HSE06 on r²SCAN geometries run on In-Zn-O in the amorphous phase (In:Zn at. ratio 1:2), O atom (bonded to 1 In and 2 Zn at 1.92 to 2.05 Å), quenched structure 4, no defects (remark: such values missed their lab check; a learned potential made the glass) finished: electric quadrupole coupling constant C_Q of the O-17 nucleus = 5.49 MHz
harmonic transition-state theory on optB88-vdW//rev-vdW-DF2 run on reaction TiCpCl3* → Ti(cyclo[CCHCHCHCH])Cl3* + H* on Si/Ti-terminated C54-TiSi2(131) (axes a < b < c) (remark: the same calculation in rev-vdW-DF2 missed its lab check on barriers; an adsorbate's ring lies on the surface, and has nearly left its metal; close to its periodic image, so may depend on the cell's size; the barrier may be too low, as DFT didn't follow the whole path; a much lower path may exist; it probably has a faster way to split) finished: log₁₀(k_−1/s⁻¹), reverse step, per site with θ = 1 for each reacting adsorbate, T = 300 °C = -0.9
ωB97M-V/C-PCM//B3LYP-D4 run on AlCl2(H2O)–OAl(OH)2(H2O) + H2O (aqueous Al–O cleavage, Al2O3 cluster model), hydrolysis in pure water, 3 additional explicit water molecules (remark: this method missed its lab check; includes the metal's uptake of water; the metal may hold too few waters; forms with a further bridge, which can be much lower, were left out) finished: free energy of the pre-reaction complex with respect to the isolated reactants at 25 °C = -65.6 kJ/mol, Gibbs free energy of activation for Al–O bond cleavage at 25 °C relative to the separated reactants = -10.0 kJ/mol, product-complex free energy at 25 °C, referenced to the free reactants = -46.1 kJ/mol
r²SCAN+rVV10 run on clean Ru(10-10) surface after uptake of 2.2 S atoms/nm², reaction 1/2 S2(g) → S(surface), periodic surface cell, 0.92 nm² in area (remark: this method missed its lab check; r2SCAN+rVV10's magnetism here may be an artefact) finished: mean reaction energy between zero coverage and this coverage = -3.75 eV, mean reaction energy between 1.1 nm⁻² and this coverage = -3.73 eV
DFT (PBEsol) run on C (Fd-3m), Ni on C's site, charge +2 (remark: from a small supercell, whose images affect the defect strongly) finished: onsite force constant Φii of the nickel atom along any direction = 32.0 eV/Å²
optB86b-vdW on r²SCAN geometries run on TiAl3 (I4/mmm), Re solute, Δμi ≤ 0 and vacancy E_f ≥ 0 as the only bounds on the rich limits, no limits from other compounds (remark: the same calculation in r2SCAN missed its lab check; this route is in doubt) finished: Q (V_Al mechanism, equilibrium, Ti-rich, from the most stable site) = 2.63 eV, equilibrium activation energy for diffusion by the Al vacancy mechanism, relative to its most stable site (Al-rich limit) = 5.17 eV
ωB97M-V//r²SCAN+rVV10 run on fluorinated rutile SnO2(110), with 9.3 F per nm², reaction Sn(NH2)2* + 2 F* → Sn vacancy + SnF2(NH2)2(g) at a top Sn atom (originally bonded to 5 O and 1 F), 1.29 nm² cell (remark: not checked against measurements; a state may be metastable; sensitive to the slab's thickness) finished: ΔE_des of the etch product = 4.25 eV
DFT (r2SCAN) run on additional rhenium atom in the amorphous W2N matrix, relaxed from the largest voids, site-averaged (remark: this method missed its lab check; a learned potential made the glass; an estimate, as the glass settled further at some sites; the glass settled further at some sites; single hops understate the barrier to diffusion) finished: insertion energy at the transition state of the easiest hop, with respect to bulk Re = 2.91 eV